| compound | symmetry | method | rigidity modulus [GPa] | E [GPa] | lab value |
|---|---|---|---|---|---|
| Ba2MnO4 | I4/mmm | r²SCAN+U | 57 | 145 | - |
| MgPt2Si2 | P2_1/m | r2SCAN meta-GGA | 43 | 113 | - |
| Ba4Ga3Si | Pmm2 | r2SCAN meta-GGA | 15.4 | 38 | - |
| BaMoTeO5F2 | P2_1/c | r2SCAN meta-GGA | 21 | 54 | - |
| Sr3Ga2O6 | I4/mmm | r²SCAN+rVV10 | 63 | 163 | - |
| Hf3Ti2Ga3 | P6_3/mcm | r2SCAN meta-GGA | 88 | 216 | - |
| Ti4Ir3 | P-1 | r2SCAN meta-GGA | 83 | 222 | - |
| In4GeSb2Te | I-42m | DFT (PBEsol) | 20 | 51 | - |
| TeSe | P3_121 | r²SCAN+rVV10 | 13 | 34 | - |
| Hf2TiC3 | P-3m1 | r2SCAN meta-GGA | 189 | 453 | - |
| 1T-ZrSe2 | P-3m1 | r²SCAN+rVV10 | 24 | 58 | - |
| MnAsO4 | P2_1/c | r²SCAN+U | 46 | 114 | - |
| MnTaOF5·4H2O | P2_1 | r²SCAN+U+rVV10 | 16 | 37 | - |
| monoclinic As2Se3 | P21/c | r²SCAN+rVV10 | 13 | 33 | As2Se3 (amorphous): shear modulus 6.87 GPa (glass, listed for glass transition range); As2Se3 (amorphous, glass): Young's modulus 18.3 GPa |
| Na3Au2Sn | Fmm2 | r2SCAN meta-GGA | 10.2 | 28 | - |
| Ba2ZnGeSi2 | Fmmm | r2SCAN meta-GGA | 41.6 | 99.4 | - |